C1 Si7 (No. 38), -3% (010) biaxial strain, out-of-plane dimension fixed; MS0; DOS within ~0.2 eV of EF 0.075 states/eV per atom